{"formula": "Mg3ZnO4", "sg": "R-3m", "xc": "DFT-PBE", "energy relative to the P21/m structure [meV/atom]": 1.79}
{"formula": "MoTe2", "sg": "Pa-3", "xc": "SevenNet-l3i5 (machine-learned potential)", "remark": "doubtful: it includes the strain energy of another functional's geometry", "energy relative to the P21/m structure [meV/atom]": 262.5}
{"formula": "tetragonal NiTi", "sg": "I4/mmm, No. 139", "xc": "PW91", "remark": "doubtful: it includes the strain energy of another functional's geometry", "energy relative to the P21/m structure [meV/atom]": 44.89}
{"formula": "orthorhombic ordered W0.5Mo0.5", "sg": "Cmmm, No. 65", "xc": "AM05", "remark": "doubtful: it includes the strain energy of another functional's geometry", "energy relative to the P21/m structure [meV/atom]": -0.66}
{"formula": "α-molybdic anhydride", "xc": "rev-vdW-DF2", "energy relative to the P21/m structure [meV/atom]": -0.07}
{"formula": "cubic BaSb2", "sg": "Pa-3, No. 205", "xc": "PBE+D3", "remark": "doubtful: it includes the strain energy of another functional's geometry", "energy relative to the P21/m structure [meV/atom]": 489.7}